Computed values

MACE-MPA-0 (machine-learned potential) predicts that HgZn3Te4 (P6_3mc) has a formation energy per atom of -0.41 eV per atom.

GGA-PBEsol gives TiZrS2Se2 (P-3m1) (remark: doubtful: it includes the strain energy of another functional's geometry) a formation energy per atom of -1.31 eV per atom.